DFT results

At the r2SCAN level, Ta transport along the Σ11 (113)/[1-10] symmetric tilt grain boundary in face-centred cubic Ir (remark: this method missed its lab check) shows a Ta_Ir–V_Ir pair migration barrier along [1-10] of 1.43 eV and a Ta_Ir–V_Ir pair migration barrier along [33-2] of 2.64 eV.